formula & case & theory & remark & bond dissociation energy at 0 K [eV] \\
\hline
the gas-phase dissociation Co(CO)(NO)(NCMe) → Co(CO)(NCMe) + NO & NCMe: acetonitrile & CCSD(T)//ωB97X-D3(BJ) & not checked against measurements; some of this molecule's thresholds have a large triples correction; spin-contaminated & 1.63 \\
gas-phase dissociation SbH2(NEt2) → SbH(NEt2) + H & - & PBE0-D3(BJ)//ωB97X-D3(BJ) & not checked against measurements & 2.51 \\
gas-phase dissociation MnCp(CO)(OH2) → MnCp(CO) + H2O & - & B2GP-PLYP-D3(BJ)//ωB97X-D3(BJ) & not checked against measurements; a ground state's spin is unsure; spin-contaminated & 0.32 \\
gas-phase dissociation La(OH)(OEt)2 → La(OH)(OEt) + OEt & - & r²SCAN-D4//ωB97X-D3(BJ) & not checked against measurements; a structure keeps a stray imaginary mode & 4.36 \\